{"compound": "spinel MnSc2S4", "method": "DFT-r2SCAN", "theoretical Eg^dir [eV]": 1.59}
{"compound": "Tl6SnBr8", "space_group": "R-3", "method": "DFT-HSE06", "theoretical Eg^dir [eV]": 3.28, "theoretical band gap with SOC [eV]": 2.99}